{"formula": "gas-phase reaction VCp2 + NH3 → VCp(NH2) + CpH", "xc": "transition-state theory on PBE0-D3(BJ)", "remark": "not checked against measurements; the saddle lies below the separated products; the barrier from the reactants' complex may be much higher", "log10 of the pseudo-first-order rate constant in s⁻¹ at 100 Pa of co-reactant and 200 °C": -12.9, "log10 of the pseudo-first-order rate constant in s⁻¹ at 100 Pa of co-reactant and 300 °C": -10.0, "log10 of the pseudo-first-order rate constant in s⁻¹ at 100 Pa of co-reactant and 400 °C": -7.9}
{"formula": "gas-phase reaction RuBr3 + SiH4 → RuHBr2 + SiH3Br", "xc": "transition-state theory on PBE0-D3(BJ)", "remark": "not checked against measurements; oxidative addition wasn't searched", "log10 of the pseudo-first-order rate constant in s⁻¹ at 100 Pa of co-reactant and 200 °C": 3.6, "log10 of the pseudo-first-order rate constant in s⁻¹ at 100 Pa of co-reactant and 300 °C": 3.5, "log10 of the pseudo-first-order rate constant in s⁻¹ at 100 Pa of co-reactant and 400 °C": 3.4}